Calculated properties

When Cr2MoN3 in P-62m, #189 (P-62m ordering, 50% unlike pairs) is calculated with SevenNet-l3i5 (machine-learned potential), the volume is 8.9 Å³/atom.